Simulation summary

## a-In–Ga–Zn–O with cation ratio In:Ga:Zn = 3:1:1, In atom (bonded to 6 O; 3.44 Å from the defect) at an O vacancy (charge +2; the missing O was bonded to 2 In and 1 Ga; nearest metals Ga at 1.9 Å, In at 2.2 Å, In at 2.2 Å, In at 3.4 Å and In at 3.8 Å)
r2SCAN results
remark: such values missed their lab check, which had only other elements; a learned potential made the glass; includes a lasting rearrangement of the glass
¹¹⁵In nuclear quadrupole coupling constant (C_Q): -197 MHz
quadrupole asymmetry parameter η: 0.64

## a-In–Ga–Zn–O with cation ratio In:Ga:Zn = 2:1:1, In atom (bonded to 5 O at 2.03 to 2.22 Å), non-defective cell, melt-quench realization 3
LAK on r²SCAN geometries results
remark: such values missed their lab check, which had only other elements; a learned potential made the glass
¹¹⁵In nuclear quadrupole coupling constant (C_Q): 237 MHz

## a-InGaZnO$_{4}$ (cooling rate 270 K/ps), In atom (bonded to 6 O at 2.11 to 2.22 Å), non-defective cell, melt-quench realization 4
HSE06 on r²SCAN geometries results
remark: such values missed their lab check, which had only other elements; a learned potential made the glass
¹¹⁵In nuclear quadrupole coupling constant (C_Q): 179 MHz

## a-In–Ga–Zn–O with cation ratio In:Ga:Zn = 5:1:3, In atom (bonded to 5 O; 2.90 Å from the defect) at interstitial H (charge +1; as a hydroxyl; nearest metals Zn at 2.2 Å, Ga at 2.4 Å, In at 2.5 Å, In at 2.8 Å and In at 2.9 Å)
HSE06 on r²SCAN geometries results
remark: such values missed their lab check, which had only other elements; a learned potential made the glass
¹¹⁵In nuclear quadrupole coupling constant (C_Q): 216 MHz

## a-In–Ga–Zn–O with cation ratio In:Ga:Zn = 4:1:1, In atom (bonded to 6 O; 3.92 Å from the defect) at an O vacancy holding one H (charge +1; as H on metal; the missing O was bonded to 3 In and 1 Zn; nearest metals Zn at 1.9 Å, In at 2.1 Å, In at 2.2 Å, In at 2.4 Å and In at 3.6 Å)
r2SCAN results
remark: such values missed their lab check, which had only other elements; a learned potential made the glass
¹¹⁵In nuclear quadrupole coupling constant (C_Q): 146 MHz
quadrupole asymmetry parameter η: 0.78